Simulation summary

1. LuGa2AlO6 (R3), Zn dopant on an Al site, 1 in every 4 substituted: r2SCAN meta-GGA M_tot per cell 1 μ_B, maximum atom-resolved spin moment 0.114 μ_B
2. tantala (Ta2O5) (Pmmn), Cl dopant on an O site (site 3 of 3), doped with 10% chlorine: r2SCAN meta-GGA (remark: doubtful: the moment doesn't fit the electron count, so bands are partly filled on this k-mesh) M_tot per cell 0.621 μ_B, maximum atom-resolved spin moment 0.241 μ_B